Calculations on Rb2InLaI6 (R3) (under an applied pressure of 1 GPa) with DFT (PBEsol) (remark: without LO-TO splitting) yield a maximum zone-center phonon frequency (no LO-TO splitting) of 137 cm⁻¹.

With DFT (PBEsol), we obtain for Ni3PdIn4 (Im-3m) (remark: without LO-TO splitting) a maximum zone-center phonon frequency (no LO-TO splitting) of 210 cm⁻¹.

With PET-MAD-S 1.6 (machine-learned potential), we obtain for CaYSeS (R3m) (remark: without LO-TO splitting) a maximum zone-center phonon frequency (no LO-TO splitting) of 263 cm⁻¹.

Calculations on WPt2Cu (P4/mmm) with r2SCAN meta-GGA (remark: without LO-TO splitting) yield a maximum zone-center phonon frequency (no LO-TO splitting) of 215 cm⁻¹.

Calculations on Ru2Ge3 (P-4c2) with DFT (PBEsol) (remark: without LO-TO splitting) yield a maximum zone-center phonon frequency (no LO-TO splitting) of 331 cm⁻¹.

With PET-MAD-S 1.6 (machine-learned potential), we obtain for LiIn2BiI6 (R3) (remark: without LO-TO splitting) a maximum zone-center phonon frequency (no LO-TO splitting) of 169 cm⁻¹.

Calculations on TiOsCoGa (F-43m) with AM05 (remark: without LO-TO splitting) yield a maximum zone-center phonon frequency (no LO-TO splitting) of 265 cm⁻¹.

Calculations on CuPt4 (I4/m) with MACE-MPA-0 (machine-learned potential) (remark: without LO-TO splitting) yield a maximum zone-center phonon frequency (no LO-TO splitting) of 171 cm⁻¹.